DFT results

| Crystal | Symmetry | System | Method | Result |
|---|---|---|---|---|
| SrLaMgTaO6 | Pc | v_Sr center | r²SCAN with HSE06 band edges | zero phonon line (electron capture at charge -1) 4.34 eV; relaxation energy (electron capture at charge -1) 1.30 eV; mean phonon energy (electron capture at charge -1) 50 meV; lower bound on the Huang Rhys factor (electron capture at charge -1) 26.2; classical barrier to nonradiative capture (electron capture at charge -1) 1.78 eV; emission peak if radiative (electron capture at charge -1) 3.04 eV |
| MgRhF6(01-12) surface | R-3 | top layer a half layer of F, then 2 F and MgRh | r2SCAN meta-GGA | tensile surface stress averaged over directions 0.3 N/m |
| EuMgSi | Pnma | neutral v_Mg center, Mg-rich regime | r2SCAN meta-GGA | unrelaxed formation energy 1.80 eV; change of net moment -1.9 μB |
| V0.125Ga0.875N | P63mc | chemically disordered alloy | r2SCAN meta-GGA | mean sizes of spin moments in atomic spheres (V) 1.45 μB |
| Ge0.111Sn0.889 | Fd-3m | random alloy | r2SCAN meta-GGA | formation energy 0.02 eV/atom |
| akimotoite (MgSiO3) | R-3 | (0001) surface, ending in Mg over 3 O, from the bulk band edges | HSE06 hybrid DFT | ionization potential 5.99 eV |
| InN | F-43m | P on N's site, in equilibrium with the phases into which the crystal would decompose | r²SCAN with HSE06 band edges | formation energy with Fermi level in mid gap 2.06 eV |
| BaCuScTe2Se | Cmcm | Cr_Sc center | r²SCAN+rVV10 with HSE06 band edges | transition level above valence band (0/-1) 0.77 eV; transition level below conduction band (0/-1) 0.24 eV |
| BaIr2Cu(10-11) surface | R3m | top layer Ir, then Ir and Ba | r2SCAN meta-GGA | work function 4.34 eV |
| α-TiNI | Pmmn | (001) surface, ending in I over Ti | r²SCAN+rVV10 | work function 5.47 eV |
| Y7Pt2Se2(011) surface | Imm2 | top layer Y, then Y and Se | r2SCAN meta-GGA | work function 2.79 eV |
| Li3SmSb2 | P-3m1 | neutral v_Sb center, Sb-rich regime | r2SCAN meta-GGA | formation energy 3.49 eV |